DFT results

According to r2SCAN+U, BaCr2O7 in C2/c has an energy liberated by reaction with solid H2O of 0.00 eV per molecule.